{"formula": "interstitial Ru in amorphous La2Si2O7", "case": "charge -1, mean over cells' lowest sites", "xc": "r²SCAN", "remark": "this method missed its lab check; a learned potential made the glass", "distance from Ru to its nearest atom [Å]": 2.08}
{"formula": "monoclinic InGaZnO4", "sg": "P2/m", "case": "Hf_Ga, Ga and Zn ordered in rows, charge +1, atom: O with 1 Ga at 1.90 Å, 2 Zn at 2.04 Å and 1 Hf at 2.18 Å, 2.2 Å from the defect", "xc": "r²SCAN", "Bader charge of O (ground state) [e]": -1.33, "change in the Bader charge of O (from the perfect crystal) [e]": -0.03}
{"formula": "(-111) face of bare monoclinic HfO2", "case": "ordered monolayer of the carboxylic acid C19H38O2 (R-COOH → RCOO* + H*, R = octadecyl, H* on a surface anion), 4.58 molecules per nm², 2 per cell", "xc": "BEEF-vdW on rev-vdW-DF2 geometries", "remark": "this kind of calculation missed its lab check; such changes were mostly too negative", "change in work function on coating (the step in the vacuum level, with no band bending) [eV]": -1.40}
{"formula": "two-atom system of uncharged Sb and Au in free space", "case": "lowest electronic state found, head-on collision, by centre-of-mass energy", "xc": "scalar-relativistic r2SCAN", "remark": "not checked against measurements", "distance of closest approach (at 1 eV) [Å]": 1.979, "distance of closest approach (at 3 eV) [Å]": 1.899, "distance of closest approach (at 10 eV) [Å]": 1.739, "distance of closest approach (at 30 eV) [Å]": 1.533, "distance of closest approach (at 100 eV) [Å]": 1.274, "distance of closest approach (at 300 eV) [Å]": 1.022}
{"formula": "an isolated pair of neutral He and Kr atoms", "case": "lowest electronic state found, relative to the separate atoms", "xc": "scalar-relativistic CCSD(T)", "remark": "the same calculation in r2SCAN missed its lab check on noble gases' repulsion below 80 eV", "interaction energy (0.7 Å apart) [eV]": 72.95, "interaction energy (0.8 Å apart) [eV]": 48.77, "interaction energy (1 Å apart) [eV]": 25.62, "interaction energy (1.1 Å apart) [eV]": 18.94, "interaction energy (1.2 Å apart) [eV]": 13.99, "interaction energy (1.3 Å apart) [eV]": 10.29}
{"formula": "H transfer to the surface, BH2OC(CF3)(CHC(CF3)(O))* → BHOC(CF3)(CHC(CF3)(O))* + H*, on Ir(211)", "xc": "harmonic transition-state theory on rev-vdW-DF2", "remark": "this method missed its lab check on barriers; a bond is so stretched that an adsorbate may be little more than its pieces; the barrier may be far too high, as the path may not begin at the reactant's lowest pose", "log10 of the forward rate constant in s⁻¹ (200 °C)": 8.5, "log10 of the forward rate constant in s⁻¹ (300 °C)": 9.2, "log10 of the forward rate constant in s⁻¹ (400 °C)": 9.7}
{"formula": "surface of dried amorphous SiO2, with exposed Si atoms under strain and 1.4 free OH per square nanometre", "case": "N atom (bonded to 2 C and Si) of intact adsorbed SiMe2(NMe2)2, coverage 0.69 per nm²", "xc": "r2SCAN ΔSCF on r2SCAN+rVV10 geometries", "remark": "its lab check passed, but had no case like this; one small patch, and a learned potential made the glass; the surface is metastable, as it has a lower form", "core-level N 1s binding energy (from the vacuum level of the adsorbate-free surface, calibrated to one measured line) [eV]": 405.02}
{"formula": "gaseous bis(cyclopentadienyl)dihydridotungsten (WCp2H2)", "case": "W atom (bonded to 2 H and 10 C), isolated molecule", "xc": "r2SCAN on r2SCAN+rVV10 geometries", "Bader charge of W (ground state) [e]": 1.50, "Bader charge of W (with the core hole, counting its charge) [e]": 1.17}
{"formula": "dissociative attachment process e + CaBr2 → Br + CaBr⁻ in the gas phase", "xc": "PBE0-D3(BJ)//ωB97X-D3(BJ)", "remark": "not checked against measurements", "thermochemical threshold energy at 0 K [eV]": 3.09}
{"formula": "a-Ta2O5 with a surface OH coverage of 4.7 per nm²", "case": "reaction O-H* + MoO2Cl2 → O-MoO2Cl* + HCl at a full inhibitor layer of butylphosphonic acid (bound by BuPO3H2 + OH* → PC4H10O3* + H2O; 4.7 per nm²), less one molecule per cell,, 1.27 nm² cell", "xc": "rev-vdW-DF2//r2SCAN+rVV10", "remark": "not checked against measurements; one patch of a glass that a learned potential made; the reference layer relaxed to a lower form; the slab has a lower form", "transition-state energy (relative to the separated reactants) [eV]": 0.95, "activation barrier (from the adsorbed state) [eV]": 1.94, "shift of the transition-state energy by the inhibitor (inhibited less uninhibited surface, each at its best site) [eV]": 2.08, "reaction energy (from the separated reactants to the adsorbed products) [eV]": 0.11, "reaction energy (from the separated reactants to the separated products) [eV]": 0.27}
{"formula": "Mo adatom on F/Mo(321) at a precoverage of 5.4 F per nm²", "case": "1.11 nm² cell", "xc": "optB88-vdW//rev-vdW-DF2", "remark": "the same calculation in rev-vdW-DF2 missed its lab check on clean surfaces", "formation energy (against Mo(s)) [eV]": 0.95, "change in adsorption energy from the clean surface (positive if weaker) [eV]": 0.46}
{"formula": "the Σ77 (645)[11-2] symmetric tilt grain boundary in diamond-cubic Si", "xc": "r²SCAN", "remark": "not checked against measurements; may depend on the cell's size", "work of separation [J/m²]": 2.35}
{"formula": "layered hexagonal Al0.67Sc0.33N doped with 8.33 cat% Y, held flat", "case": "stress-free, one quasi-random Al28Sc16Y4N48 cell", "xc": "HSE06 on r2SCAN+rVV10 geometries", "remark": "not checked against measurements", "highest filled level relative to the wurtzite phase's (aligned at the anions) [eV]": 1.23, "lowest empty level relative to the wurtzite phase's (aligned at the anions) [eV]": -0.75}
{"formula": "gaseous LiBr", "case": "name: lithium bromide", "xc": "ωB97M-V//ωB97X-D3(BJ)", "change in the cation's energy on relaxing from the neutral's geometry [eV]": -0.23, "change in the anion's energy on relaxing from the neutral's geometry [eV]": -0.04}
{"formula": "Bi-doped 4H-SiC (P6₃mc, 3.0×10²¹ cm⁻³, 6.25% of Si sites substituted)", "case": "periodic array of neutral dopants, site beside 4 C (quasi-cubic), at the undoped r2SCAN lattice, site symmetry 3m, no spin-orbit coupling", "xc": "TASK on r2SCAN geometries", "remark": "not checked against measurements", "calculated band gap of the undoped host [eV]": 2.955}
{"formula": "NbB2", "sg": "P6/mmm", "case": "Cu migration by the vacancy mechanism, on Nb's site, paired with a vacancy of Nb", "xc": "r²SCAN", "Bader charge of Cu (in the lowest state) [e]": 0.32, "magnetic moment of Cu (in the lowest state) [μB]": 0.0, "relaxation volume (in the lowest state) [Å³]": -4.2, "shortest Cu-B distance (in the lowest state) [Å]": 2.02}
{"formula": "the reaction CH2CC* → CHCC* + H* on Ni(111)", "xc": "harmonic transition-state theory on optB88-vdW//rev-vdW-DF2", "remark": "the same calculation in rev-vdW-DF2 missed its lab check on barriers", "log10 of the forward rate constant in s⁻¹ (200 °C)": 3.5, "log10 of the forward rate constant in s⁻¹ (300 °C)": 5.1, "log10 of the forward rate constant in s⁻¹ (400 °C)": 6.3, "log10 of the backward rate constant in s⁻¹ (300 °C, per site at unit coverages)": 6.4}
{"formula": "In-Zn-O in the amorphous phase (In:Zn at. ratio 1:5)", "case": "O atom (bonded to 1 In and 3 Zn; 3.85 Å from the defect) at an O vacancy holding one H (charge +1; as H on metal; the missing O was bonded to 4 Zn; nearest metals Zn at 1.8 Å, Zn at 1.8 Å, Zn at 2.4 Å, Zn at 2.9 Å and Zn at 3.1 Å)", "xc": "HSE06 on r2SCAN geometries", "remark": "such values missed their lab check; a learned potential made the glass", "quadrupole coupling C_Q of ¹⁷O [MHz]": 1.95}
{"formula": "reactant complex of the gas-phase reaction MoH2Cp2 + SiF(OSiH3)3 → MoHCp2F + SiH(OSiH3)3", "case": "singlet; second reactant: a molecular model of a fluoride; surface modeled: silica", "xc": "r2SCAN-D4//ωB97X-D3(BJ)", "remark": "not checked against measurements", "enthalpy at 298 K relative to the separated reactants [kJ/mol]": -31.0}
{"formula": "CaF2", "sg": "Fm-3m", "case": "fluorite-type structure, in tension along [100], other stresses relaxed", "xc": "r²SCAN", "lowest phonon frequency (over a small supercell's wavevectors without the translations, negative if imaginary, at 10% tensile strain) [THz]": 0.77}
{"formula": "gaseous Ru(EtCp)Et(CO)⁺", "case": "doublet, cation of: carbonyl(ethyl)(ethylcyclopentadienyl)ruthenium", "xc": "ωB97X-D3(BJ)", "Hirshfeld spin population on the ethyl ligand": 0.08, "Hirshfeld spin population on the carbonyl ligand": 0.08}
{"formula": "bare Pt(111) slab", "case": "reaction Hf(OtBu)4 → C16H35HfO4* + H* (by C-H scission; Hf(OtBu)4 = tetrakis(tert-butoxo)hafnium), 1.67 nm² cell, gas at 10 Pa", "xc": "transition-state theory on optB88-vdW//r2SCAN+rVV10", "remark": "r2SCAN+rVV10 missed its lab check on sticking probabilities; its electronic state is in doubt", "Arrhenius activation energy of the reaction from the adsorbed state (250 °C) [eV]": 0.74, "log10 of the rate constant of the reaction from the adsorbed state in s⁻¹ (250 °C)": 5.8, "log10 of the reverse rate constant in s⁻¹ (250 °C)": 5.9, "log10 of the reaction probability per collision (250 °C)": 0.0}
{"formula": "gas-phase dissociation GeMe3(NSi2H6) → GeMe2(NSi2H6) + CH3", "xc": "ωB97M-V//ωB97X-D3(BJ)", "remark": "not checked against measurements", "bond dissociation energy at 0 K [eV]": 3.42}
{"formula": "two-atom system of uncharged Rh and Pb in free space", "case": "lowest electronic state found, relative to the separate atoms", "xc": "scalar-relativistic CCSD(T)", "remark": "not checked against measurements; lacks spin-orbit coupling, which matters here; less sure, as one determinant describes the pair poorly", "interaction energy (2.4 Å apart) [eV]": -2.540}